First-principles data

* (101)-oriented alpha-cristobalite SiO₂ with a silanol number of 4.9 OH/nm2 (all single silanols), reaction O-WF5* + MeNH2 → O-WF4(NHMe)* + HF (co-reactant's ligand exchange; following O-H* + WF6 → O-WF5* + HF; the grafted W is bonded to one O of the surface), lateral cell size 1.63 nm²: HSE06-D3(BJ)//r²SCAN+rVV10 (remark: not checked against measurements) energy change on reactant adsorption (adsorbed minus separated) -0.95 eV, final-state energy with the by-product desorbed, referenced to the isolated reactants -0.11 eV, reaction energy from isolated reactants to adsorbed products (before desorption) -0.55 eV, ΔE for desorption of the volatile product 0.44 eV
* bare InP(110), etch step HCl(g) → Cl (on 1 In) + H (on 1 P) (HCl splitting its H-Cl bond, starting over In and P), 1.47 nm² cell: RPBE//r²SCAN+rVV10 (remark: not checked against measurements) energy change on adsorption of the intact reactant (negative if bound) 0.04 eV, product energy relative to the separated reactants -0.83 eV, reaction energy of the same dissociation, from separated reactants to the lowest product found (bonding may differ from the equation) -0.99 eV
* free sheet of graphene, etch step O2(g) → 2 O (each on 2 C) (O2 breaking its O-O bond), 1.30 nm² cell: RPBE//r²SCAN+rVV10 (remark: not checked against measurements) energy of adsorption before the reaction step (negative if bound) 0.07 eV, reaction energy relative to the separated reactants 2.29 eV
* Si(100)-(2×1), with one H on each dimer atom, etch step (*Si)2(*SiH)SiH + HCl(g) → (*Si)2SiHCl + *SiH2 (HCl breaking the Si-Si dimer bond; doped with P; P in place of a subsurface Si, two bonds from the site), 1.18 nm² cell: rev-vdW-DF2//r²SCAN+rVV10 (remark: not checked against measurements; a state is metallic, and so sensitive to the k-mesh) energy change on adsorption of the intact reactant (negative if bound) -0.20 eV
* mono-Cl-terminated Ge(100)-(2×1) (one Cl bonded to each dimer atom), etch step (*Ge)2(*GeCl)GeCl + Br(g) → (*Ge)2GeBrCl + *GeCl• (Br• breaking the Ge-Ge dimer bond), A = 1.28 nm² per surface cell: HSE06-D3(BJ)//r²SCAN+rVV10 (remark: not checked against measurements; without the halogen atom's spin-orbit coupling) energy of adsorption before the reaction step (negative if bound) -0.26 eV, reaction energy relative to the separated reactants -1.27 eV
* wurtzite ZnO(0001) with a bridging hydroxyl coverage of 5.6 OH/nm², reaction O-SnCl3* + H2O → O-SnCl2(OH)* + HCl (co-reactant's ligand exchange; following O-H* + SnCl4 → O-SnCl3* + HCl; the grafted Sn is bonded to one O and one OH of the surface), lateral cell area of 1.08 nm²: ωB97M-V//r²SCAN+rVV10 (remark: not checked against measurements; the polar slab has an unscreened field) energy of adsorption before reaction, with negative values for bound states -1.29 eV, energy change on going from the separated reactants to the separated products 0.64 eV, energy of reaction from isolated reactants to isolated products, at the best site identified 0.28 eV, reaction energy from separated reactants to adsorbed products, before desorption 0.25 eV, energy cost of desorbing the gaseous product from the surface 0.39 eV
* adsorbate-free Ge(001)-(2×1), reaction NH3(g) → NH2* + H* (dissociative adsorption; NH2 goes to the Ge atom and H to the Sn atom) at the two atoms of one dimer (bare Ge and bare Sn), lateral cell area of 2.56 nm²: HSE06-D3(BJ)//r²SCAN+rVV10 (remark: not checked against measurements) energy of adsorption before reaction, with negative values for bound states -1.22 eV, reaction energy from separated reactants to product -0.53 eV
* AlN (101̄0) facet with one Al–NH₂ bond per top Al and one N–H bond per top N, reaction N-AlH2(NMe3)* + NH3 → N-AlH(NH2)(NMe3)* + H2 (co-reactant's ligand exchange; following N-H* + AlH3(NMe3) → N-AlH2(NMe3)* + H2; the grafted Al is bonded to one N and two NH2 of the surface), lateral cell size 0.93 nm²: HSE06-D3(BJ)//r²SCAN+rVV10 (remark: not checked against measurements) energy change on reactant adsorption (adsorbed minus separated) -0.47 eV, reaction energy from isolated reactants to adsorbed products (before desorption) -0.71 eV
* hydroxylated monoclinic HfO2(-111), with 2.3 terminal OH, 2.3 bridging OH and 2.3 H2O per nm², reaction O-H* + SiH3(NiPr2) → O-SiH3* + HNiPr2 (first ligand exchange), 1.31 nm² cell: rev-vdW-DF2//r²SCAN+rVV10 (remark: not checked against measurements) energy of adsorption before reaction, with negative values for bound states -0.58 eV, energy change on going from the separated reactants to the separated products -0.06 eV, energy of reaction from isolated reactants to isolated products, at the best site identified -0.86 eV
* hydroxylated α-Al2O3(0001), with 15.3 bridging OH per nm², reaction O-Ta(NMe2)4* + H2O → O-Ta(NMe2)3(OH)* + HNMe2 (co-reactant's ligand exchange; following O-H* + Ta(NMe2)5 → O-Ta(NMe2)4* + HNMe2; the grafted Ta is bonded to one O of the surface), 1.37 nm² cell: RPBE//r²SCAN+rVV10 (remark: not checked against measurements) energy change on reactant adsorption (adsorbed minus separated) -0.18 eV, final-state energy with the by-product desorbed, referenced to the isolated reactants -1.32 eV, reaction energy from isolated reactants to adsorbed products (before desorption) -0.87 eV, ΔE for desorption of the volatile product -0.44 eV
* (2×1) Si₀.₅Ge₀.₅(100) with one chlorine atom chemisorbed on each atom of the surface dimers, etch step (*Ge)(*Si)GeCl2 + HCl(g) → (*Ge)GeCl3 + *SiH (HCl breaking the Ge-Si back bond; once the site has reacted with 1 HCl), at the Ge initially bonded to Cl at 2.17 and 2.18 Å, Si at 2.41 Å and Ge at 2.45 Å, breaking its 2.41 Å bond, 1.22 nm² cell: HSE06-D3(BJ)//r²SCAN+rVV10 with a ωB97M-V cluster correction (remark: not checked against measurements; includes the strain of a crowded layer; one random arrangement of the alloy) energy change on adsorption of the intact reactant (negative if bound) -0.18 eV, product energy relative to the separated reactants -0.35 eV
* β-Si₃N₄(0001) functionalized with 6.0 NH₂ and 6.0 NH per square nanometer, reaction N-SiH3* + N2H4 → N-SiH2(NHNH2)* + H2 (co-reactant's ligand exchange; following N-H* + SiH3(NiPr2) → N-SiH3* + HNiPr2; the grafted Si is bonded to one NH of the surface), lateral cell size 1.50 nm²: HSE06-D3(BJ)//r²SCAN+rVV10 with a ωB97M-V cluster correction (remark: not checked against measurements) energy change on reactant adsorption (adsorbed minus separated) -0.42 eV, final-state energy with the by-product desorbed, referenced to the isolated reactants -0.40 eV, reaction energy from isolated reactants to adsorbed products (before desorption) -0.48 eV, ΔE for desorption of the volatile product 0.07 eV